Calculations on Mo(CO)6 adsorbed on a full inhibitor layer of benzotriazole (bound by benzotriazole → C6H5N3*; 2.0 per nm²), less one molecule per cell, on bare molybdenum(110) (surface cell area 1.54 nm²) with transition-state theory on r²SCAN+rVV10 (remark: not checked against measurements; the adsorbed molecule has taken so much charge that it has all but reacted; with estimated vibrations) yield a molecular desorption activation energy from the local Arrhenius slope at 250 °C of 5.47 eV, a log10 of the frequency factor for molecular desorption in s⁻¹ at 250 °C of 20.5, a decadic logarithm of the molecular desorption rate constant in s⁻¹ at 150 °C of -44.7, a decadic logarithm of the molecular desorption rate constant in s⁻¹ at 250 °C of -32.2 and a decadic logarithm of the molecular desorption rate constant in s⁻¹ at 350 °C of -23.7.

Calculations on C on O's site next to N on O's site in α-Al2O3 [R-3c] (charge +1, spin 1, about C1 symmetry, nucleus: Al with 4 O at 1.75 to 2.18 Å, 1 N at 1.90 Å and 1 C at 2.02 Å, 2.02 Å from the atom with the most spin) with DD-PBE0 on HSE06 geometries (remark: the ground state is unsure; the sign means little, as η is near 1) yield a quadrupole coupling constant CQ(²⁷Al) of -8.99 MHz.